{"compound": "amorphous InGaZnO4", "system": "O atom (bonded to 1 In, 2 Ga and 1 Zn; to 1 In and 2 Ga without the defect; 2.91 Å from the defect) at interstitial H (charge -1; as H on metal; nearest metals Zn at 1.7 Å, In at 1.9 Å, Zn at 2.7 Å, In at 2.9 Å and Ga at 3.3 Å)", "method": "HSE06 on r2SCAN geometries", "remark": "such values missed their lab check; a learned potential made the glass; usually not the lowest form at this charge; includes a lasting rearrangement of the glass", "C_Q (e²qQ/h) of ¹⁷O [MHz]": 4.18}